r2SCAN meta-GGA gives a Ga atom (bonded to 5 O; 3.66 Å from the defect) at an O vacancy (charge 0; the missing O was bonded to 1 In and 3 Zn; nearest metals In at 1.4 Å, Zn at 1.7 Å, Zn at 2.1 Å, Zn at 2.4 Å and Ga at 3.7 Å) in melt-quenched amorphous InGaZnO4 (quench rate 270 K/ps) (remark: not checked against measurements; a learned potential made the glass; with the core hole its sign may differ) a Ga 1s binding energy shift in the initial-state approximation, relative to the Ga mean in the pristine film of -0.15 eV and an initial-state Ga 1s core-level shift (CLS) from the same atom's binding energy in the pristine structure of 0.14 eV.